In2BP3 [I-4m2, no. 119] (uniaxial [001] strain of -1.5%) was studied in DFT (PBEsol) (remark: without LO-TO splitting), where its ω_max(Γ) equals 602 cm⁻¹.
Ti2In [P63/mmc] was studied in DFT (PBEsol) (remark: without LO-TO splitting), where its ω_max(Γ) equals 275 cm⁻¹.